First-principles data

- Nb$_{3}$Ru (001) surface (space group Cmcm), 6.8 Å slab: HSE06 hybrid DFT work function 4.49 eV